| Crystal | Space group | Theory | Minimum optical phonon frequency ω_min at the Γ point (imaginary modes negative) [1/cm] |
|---|---|---|---|
| PtPdSi | P4/nmm, tetragonal | PET-OMAD-S (machine-learned potential) | 35.88 |
| Ti3SiO | Pm-3m, cubic | DFT-PBEsol | 155.7 |
| VPtGe | P21/m, monoclinic | DFT-HSE06 | 104.3 |
| Ge6SSe4Te | Cm, monoclinic | PET-OMAD-S (machine-learned potential) | 59.75 |
| CaGe2S3 | I4/mmm, tetragonal | DFT-PBEsol | -110.8 |
| Ni6PtPd | Fm-3m, cubic | PET-OMat-S (machine-learned potential) | 89.62 |
| LiCo3C | Pm-3m, cubic | DFT-PBEsol | 128.3 |
| Ni2Co7 | Immm | PET-OMat-S (machine-learned potential) | 70.20 |
| YSc2SiC | P4/mmm, tetragonal | DFT-PBEsol | 84.39 |
| Pt2CuZn | Cmmm, orthorhombic | PET-OMAD-S (machine-learned potential) | 30.22 |
| Nb5MoC3N3 | P3m1 | PET-OMat-S (machine-learned potential) | 78.83 |
| Ti4MoIr3 | I4/mmm, tetragonal | vdW-DF-cx | 102.1 |